Calculated properties

According to r2SCAN meta-GGA, an O vacancy near the interface of Al2O3 on Al0.25Ga0.75N(0001) (4.8 Å into the amorphous Al2O3 from interface 1, the Ga face, (0001), of Al0.25Ga0.75N against Al2O3, total charge +2, reaction: H in the O vacancy + H on a nearby anion → the vacancy + H2) (remark: one path at one site in one model; not checked against measurements) has a forward reaction barrier of 1.04 eV, an ETS − EFS of 0.25 eV and a total-energy change from initial to final state of 0.79 eV.
According to RPBE//rev-vdW-DF2, the reaction NHN* → NH* + N* on Rh(100) (remark: not checked against measurements) has a ΔE_rxn (species adsorbed separately) of -0.84 eV.
According to DD-RSH-CAM, Sr on In's site in bixbyite In2O3 [Ia-3] (on the 8a site with 6 O neighbours at a mean 2.18 Å) (remark: the host's gap may be too wide; this method missed its lab check) has a (−/+) charge transition level above the VBM of 1.77 eV and a (−/+) charge transition level below the CBM of 1.91 eV.
According to r²SCAN+rVV10, an unsupported 6-cation-layer ZrO₂ (1̄11) slab cleaved from the monoclinic P21/c phase (2×1 cell, bare, doped with 1 Si for Zr per 89 Å² cell, dopants in the second cation layer) (remark: not checked against measurements; the k-mesh can miss a band edge) has an ionisation energy I for the face near the dopant sites of 6.79 eV, a far-side ionization potential (IP) of 6.85 eV, a depth of the conduction band minimum below the vacuum level of the face near the dopants of 2.89 eV, an EA (far face) of 2.95 eV and a calculated band gap Eg (counting any surface states) of 3.90 eV.
At the HSE06 hybrid DFT level, S on O's site next to W on Hf's site in monoclinic HfO2 [P21/c] (charge -1, spin 3/2, on the O site with 3 Hf at a mean 2.08 Å, about C1 symmetry, nucleus: Hf with 6 O at 2.09 to 2.21 Å and 1 S at 2.40 Å, 4.39 Å from the atom with the most spin) (remark: hardly checked against measurements for such a metal; the isotropic part lacks core polarization) shows a ¹⁷⁷Hf A-tensor eigenvalue of smallest magnitude of 8.00 MHz, a ¹⁷⁷Hf principal hyperfine coupling constant (middle by magnitude) of 8.44 MHz and a principal component of A(¹⁷⁷Hf) with the largest absolute value of 9.84 MHz.
At the r2SCAN meta-GGA level, a Ga atom (bonded to 4 O; 3.36 Å from the defect) at an O vacancy holding one H (charge +1; as H on metal; the missing O was bonded to 2 Ga and 1 Zn; nearest metals Ga at 1.8 Å, Ga at 1.8 Å, Zn at 2.6 Å, Zn at 3.2 Å and Ga at 3.4 Å) in amorphous multicomponent oxide with In, Ga and Zn cations in a mole ratio of 1:3:6 (remark: such values missed their lab check; a learned potential made the glass) shows a ⁷¹Ga quadrupolar coupling constant C_Q of 10.0 MHz and a η (EFG) of 0.19.
According to ωB97M-V/C-PCM//B3LYP-D4, the aqueous oxidation of the Si-B bond of SiH2(OH)-BH3⁻ (a cluster model of boron-doped silicon) by H2O2 with NH3 (3 further explicit waters, etchant at 1 mol/L, its parts already together, one-step oxidation) (remark: this method missed its lab check) has a ΔG of the reactant complex vs. separated reactants (25 °C) of 20.8 kJ/mol, a ΔG‡ relative to separated reactants (Si-O and B-O forming, Si-B and O-O breaking, 25 °C) of 115.5 kJ/mol and a ΔG of the product complex vs. separated reactants (25 °C) of -459.2 kJ/mol.
At the PBEsol on HSE06 geometries level, the complex formed by a substitutional silicon impurity at the aluminum site and a substitutional hafnium impurity at the aluminum site in theta-alumina (charge +1, spin 1/2, on the Al site with 4 O at a mean 1.77 Å and the Al site with 6 O at a mean 1.93 Å, about Cs symmetry, nucleus: Al with 6 O at 1.84 to 2.01 Å, 4.38 Å from the atom with the most spin) (remark: this charge is never the stable one; the sign means little, as η is near 1) shows a ²⁷Al CQ of -4.42 MHz.
According to r²SCAN+rVV10, the band of the O-H stretch of hydrogen-bonded OH bonded to Ga and In (one mode per cell) at the reacting site after the step O-H* + O-MoO2Cl* → (O)2MoO2* + HCl (earlier: MoO2Cl2 binds at O-H and loses Cl as HCl) on amorphous InGaZnO₄ with a surface OH density of 6.9 nm⁻² (1.2 nm² cell) (remark: not checked against measurements; one small patch, and a learned potential made the glass; the product may have lower forms) has an IR intensity per cell with the field normal to the surface of 39 km/mol.
According to rev-vdW-DF2//r²SCAN+rVV10, the reaction Cl(g) → Cl(surface) on Cl adsorbed on clean InP(110), coverage 10.9 nm⁻² (1.47 nm² cell) (remark: r2SCAN+rVV10 missed its lab check on metals; a rebuilt layer, which a real surface needn't reach) has an avg. reaction energy, zero to current coverage of -3.02 eV.
According to CCSD(T)//ωB97X-D3(BJ), the gas-phase dissociative ionization e⁻ + GeCl2(NMe3) → GeCl(NMe3)⁺ + Cl + 2 e⁻ (remark: not checked against measurements) has an Eth (thermochemical, 0 K) of 10.12 eV.
According to HISS, interstitial H in amorphous In-Ga-Sn-Zn oxide (In:Ga:Sn:Zn = 2:1:1:2) (mean over samples) (remark: a learned potential made the glass; not checked against measurements; some of its traps are shallow in r2SCAN, and may ionise in a larger cell) has a +1/-1 transition level depth below the conduction band edge, from the global-minimum site of each charge state of -0.37 eV.
According to ωB97M-V/C-PCM//B3LYP-D4, the aqueous cleavage of the Si-N bond of Si(OPO(OH)2)(OH)2-NHSiH3 (a cluster model of nitride in phosphoric acid) by HF with HCl (3 further explicit waters, etchant at 1 mol/L, its parts already together, associative path) (remark: this method missed its lab check; ωB97M-V's Si-N barriers are far below those from measured etch rates) has a Gibbs free energy barrier at 25 °C (largest rise from the reactants or any preceding minimum) of 19.8 kJ/mol and a log10 of the pseudo-first-order Eyring rate constant per bond in s⁻¹ at 25 °C and 1 mol/L preassociated etchant of 9.3.
According to RPBE//rev-vdW-DF2, the step SiI₃CH₃* → CH₃* + SiI₃* on the tetragonal polymorph of MoSi₂, (110) facet, Mo/Si-terminated (remark: not checked against measurements) has a ΔE_rxn (species adsorbed separately) of 0.32 eV.
At the level of a mean-field microkinetic model on rev-vdW-DF2 (worse than guessing on published processes), the three-step Ni(CH₂CHCH₂)₂/Al(N(CH₃)₂)3/H₂ thermal ALD process for Ni₂Al₃ on Al-terminated Ni₂Al₃(101̄1) (doses: 10 Pa for 2 s then 100 Pa for 10 s then 100 Pa for 10 s, with 5 s purges) (remark: this model missed its lab check; growth from the precursor alone may be false; the precursor already loosens a ligand as it lands; the model has no sink for the precursor's carbon, so any that stays limits growth; self-limited growth, with solid C favoured; the amount may depend on the film's assumed reach) shows a net Al atom uptake per ALD cycle at 400 °C of 2.1 atoms/nm² and a net Ni atom uptake per ALD cycle at 400 °C of 1.6 atoms/nm².
At the PBEsol ΔSCF on HSE06+D3(BJ) geometries level, an O atom (bonded to 3 Si at 1.76 to 1.78 Å; 5.0 Å from the defect's centre; 5.9 Å into the amorphous SiO2 from the interface) at an O vacancy (charge +2; 2.7 Å into the amorphous SiO2 from the interface) in a stack of single-layer MoS₂ with an amorphous SiO₂ overlayer (remark: atoms' shifts narrowly missed their lab check; one small model of the interface; atoms move off their sites; not converged with the cell's size) shows an EB(O 1s, with defect) − EB(O 1s, same atom without defect) of 3.28 eV, an O 1s core-level shift in the initial-state approximation, with respect to the same atom in the absence of the defect of 3.65 eV and a final-state term of ΔEB(O 1s) relative to the same atom in the defect-free model of -0.37 eV.